amorphous SiO2 surface bearing 1.4 free OH groups per square nanometer, etch step (*O)3Si(OH) + HCl(g) → (*O)2SiCl(OH) + *OH (HCl breaking the Si-O back bond), scission of the 1.66 Å bond at the Si with starting Si-O bonds of 1.62, 1.63, 1.65 and 1.66 Å, in-plane cell area 1.45 nm²
functional: transition-state theory on HSE06-D3(BJ)//r2SCAN+rVV10 with a CCSD(T) cluster correction
remark: r2SCAN+rVV10 missed its lab check on barriers; one patch of a glass that a learned potential made; one site of one small amorphous model; the surface is metastable, as it has a lower form
log10 of the rate of passage through the TS in s⁻¹ per free site from the gas-phase reactant at 1 Torr and 25 °C: -10.1
log10 of the rate of passage through the TS in s⁻¹ per free site from the gas-phase reactant at 1 Torr and 250 °C: -4.8
log10 of the rate of passage through the TS in s⁻¹ per free site from the gas-phase reactant at 1 Torr and 600 °C: -1.8
log10 k (k in s⁻¹, reaction from the adsorbed state, 25 °C): -5.6
log10 k (k in s⁻¹, reaction from the adsorbed state, 250 °C): 2.1
log10 k (k in s⁻¹, reaction from the adsorbed state, 600 °C): 6.2